According to r2SCAN+D3(BJ)-ATM, a (100)-oriented CuK2NbSe4 surface [Fddd, no. 70] (4.3 Å film) (remark: doubtful: a missing or small moment may come from starting with too little spin, or none) has a work function Φ of 3.7 eV.

At the r²SCAN level, the (100) surface of Sr2MnO3Cl [P4/nmm] (9.6 Å film) shows a work function Φ of 3.4 eV.

At the AM05 level, a (110)-oriented AgCo2Ni surface [P4mm, no. 99] (3.7 Å film) shows a work function Φ of 4.4 eV.

According to TM, a (11-20)-oriented AlTa surface [P6_3/mmc, no. 194] (8.7 Å film) has a work function Φ of 3.8 eV.

According to r2SCAN+SOC, the (100) surface of BaRh2GaAs [I4mm] (4.2 Å film) has a work function Φ of 4.5 eV.

According to HISS+SOC, a (100)-oriented AlPd2 surface [Pnma, no. 62] (5.4 Å film) has a work function Φ of 4.3 eV.

At the r²SCAN level, a (001)-oriented La3Zn2 surface [I4/mmm, no. 139] (9.5 Å film) shows a work function Φ of 2.8 eV.

According to PBEsol, a (100)-oriented AuCaCuGe2 surface [I-4m2, no. 119] (10.6 Å film) has a work function Φ of 4.2 eV.

According to r2SCAN+rVV10+SOC, a (010)-oriented As5Sc6Se surface [C2/m, no. 12] (17.2 Å film) has a work function Φ of 4.0 eV.

According to HISS, a (110)-oriented Co2Cu2Ni surface [I4mm, no. 107] (5.2 Å film) (remark: doubtful: the run may have ended in a false, metastable or unconverged electronic or spin state) has a work function Φ of 4.3 eV.

At the rVV10 level, the (11-20) surface of InSn [P-6m2] (9.7 Å film) shows a work function Φ of 4.1 eV.

According to PBEsol, the neutral sulfur vacancy (V_S) (site 1 of 3) in a sheet of S3SeTaW (36-atom cell) (remark: doubtful) has a work function Φ of 5.5 eV.

According to PBEsol, a (110)-oriented AgPtY2 surface [P4/mmm, no. 123] (5.0 Å film) has a work function Φ of 3.1 eV.

At the PBEsol level, a (100)-oriented CrIr surface [Cmmm, no. 65] (11.4 Å film) shows a work function Φ of 4.8 eV.

At the PBEsol level, a slab model of the (10-10) surface of AsHfRh (about 11 Å thick (on the ordered crystal's own axes), with Ti for the outermost Hf) shows a work function Φ of 3.8 eV.

According to r2SCAN+SOC, a (11-20)-oriented Ag3Al surface [P-6m2, no. 187] (8.7 Å film) (remark: doubtful) has a work function Φ of 4.3 eV.